First-principles data

[HSE06 + spin-orbit coupling] Al0.4375Ga0.5625As/Cd0.625Mg0.375S0.5625Se0.4375 on In0.6875Al0.3125P(110): valence band step from Cd0.625Mg0.375S0.5625Se0.4375 to Al0.4375Ga0.5625As = 1.33 eV, calculated band gap Eg of Al0.4375Ga0.5625As = 1.59 eV, calculated band gap Eg of Cd0.625Mg0.375S0.5625Se0.4375 = 2.41 eV